rev-vdW-DF2 predicts that the reaction CH3NCCH* → CH2NCCH* + H* on Al/Cu-terminated θ-CuAl2(101) has a C-H bond length in the transition state (breaking bond) of 1.68 angstrom, an abs(ν$_{imag}$) at the TS, rigid slab of 960 1/cm, a Bader charge on the adsorbate in the transition state (net) of -2.18 e and a ZPE(TS) − ZPE(reactant state) of -0.19 eV.

harmonic transition-state theory on optB88-vdW//rev-vdW-DF2 predicts that the reaction N2H4* → 2 NH2* on Mo(321) precovered with 6.3 I per nm² (1.11 nm² cell) (remark: the same calculation in rev-vdW-DF2 missed its lab check on clean surfaces' barriers; the barrier may be too high, as the path starts above the reactants' lowest state; any barrier to entering the layer is left out) has a log10(s$_{r}$) at 300 °C, with s$_{r}$ the reactive sticking coefficient without blocking by the layer of 0.0.

HISS gives Pt at a substitutional site neighboring Ge at a substitutional site in diamond cubic elemental silicon (total magnetic moment 1 μB for q = +1 and 0 μB for q = 0) (remark: the spin is unsure; the pair isn't bound at some charges) a ΔQ (+1/0) of 3.08 amu^½ Å and a largest single-atom relaxation between charge states +1 and 0 of 0.20 angstrom.

optB88-vdW//rev-vdW-DF2 predicts that the decomposition of surface-bound CH$_{3}$CH(CH$_{3}$)O to surface-bound CH$_{3}$C(CH$_{3}$)O and hydrogen adatom on Pt(111) (remark: not checked against measurements) has a Δ$_{r}$E for separately adsorbed species of -0.44 eV.

HSE06 gives a Zn vacancy in zinc-blende ZnSe (most stable configuration of each charge state) (remark: it may have changed its form; a charge isn't stable at this strain; not checked against measurements) a thermodynamic transition level -1/-2 above the valence band edge for -2% biaxial strain on (001), in the most stable defect orientation of 0.643 eV.

r2SCAN+rVV10//rev-vdW-DF2 predicts that solid Mg(thf)(C5H5)2 (C2/c molecular crystal with 2 formula units in the primitive unit cell) (remark: the same calculation in rev-vdW-DF2 missed its lab check on differences between like compounds; melting and decomposition are ignored; a very soft mode may overstate the entropy and pressure) has a log₁₀[p$_{vap}$(25 °C)/Pa] of -5.0, a log₁₀[p$_{vap}$(75 °C)/Pa] of -1.6, a log₁₀[p$_{vap}$(125 °C)/Pa] of 0.9, a log₁₀[p$_{vap}$(175 °C)/Pa] of 2.8 and a temperature for a sublimation pressure of 1 Torr of 429 K.

ωB97M-V with measured sublimation enthalpies gives the reaction WO2Cl2(g) + 3 SiH4(g) → W(s) + SiCl2(g) + 2 SiO(g) + 6 H2(g) (remark: this method missed its lab check) an enthalpy of reaction at 298 K of 2.16 eV.

r2SCAN on r2SCAN+rVV10 geometries predicts that an O atom (bonded to C, and to Hf of the surface) of intact adsorbed dicobalt hexacarbonyl tert-butylacetylene on fluorinated monoclinic HfO$_{2}$($\bar{1}$11) surface (18.3 F/nm²) (adsorption density 0.76 nm⁻²) (remark: the surface is metastable, as it has a lower form; a bond of the surface opens; less sure, as electrons probably drifted into a level that the hole pulls down) has a Bader atomic charge q(O) in the core-hole final state, hole charge counted of -0.76 e and an extra electrons in the adsorbate's Bader volumes with the core hole relative to the ground state (overestimate of charge transfer) of 0.08.

PBEsol on r2SCAN+rVV10 geometries predicts that a free-standing rutile (P42/mnm) GeO$_{2}$(110) slab with 6 cation layers (p(2×1), clean surfaces, 1 Si on Ge sites per 36 Å², dopants in the top cation layer) (remark: the same calculation in r2SCAN+rVV10 missed its lab check) has a ΔE$_{seg}$ of Si from the film centre (favourable if < 0) of 0.208 eV per Si.

PBEsol gives diffusion of interstitial Mn in zinc-blende ZnS in F$\bar{4}$3m, cubic (path: the lowest for long-range travel, charge +2) (remark: not checked against measurements) an E$_{m}$ of 0.80 eV, a volume of migration, defined as +∂E$_{m}$/∂p of 2.3 Å3, a rate of change of the diffusion barrier with equibiaxial tensile strain in the (001) plane of -9 meV/%, a lower limit over orientations of the slope of hopping barrier versus tensile strain, uniaxial loading along [110] of -14 meV/% and a maximum strain derivative of the migration barrier over orientations, uniaxial stress along [110] (tensile strain positive) of 5 meV/%.

RPBE at r2SCAN's lattice gives Hf-site Si neighboring O-site N in ordered Hf$_{0.5}$Zr$_{0.5}$O$_{2}$ in Pc, monoclinic (polar orthorhombic phase, Hf and Zr in alternate (001) planes, charge -1, at a 4-fold site of O, C1 symmetry, local vibrational mode: the 2nd highest of 3) (remark: its lab check passed, but had no case like this) a harmonic vibrational wavenumber of 881 1/cm.

ωB97X-D3(BJ) gives the transition state of the gas-phase silylation Ni(CH2CHCH2)Cp + Si2Cl6 → Ni(SiCl3)Cp + SiCl3CH2CHCH2 (2-step reaction in the singlet state, step 1) a r(Si–C) for the bond made in the reaction of 3.39 angstrom and a Si-C MBO (bond formed on reaction) of 0.00.